Computed values

Ta₁₁W₅Sn(001) slab (P4/nmm, No. 129) by r²SCAN+rVV10 → surface energy 0.53 J/m2
KCuSc2S4 (R3m), (10-17) surface by r²SCAN+rVV10 → surface energy 0.58 J/m2
titanium(IV) nitride(0001) slab (P3̄m1, No. 164) by r2SCAN meta-GGA → surface energy 0.74 J/m2
CaSn(111) slab (Cmcm, No. 63) by r2SCAN meta-GGA → surface energy 0.56 J/m2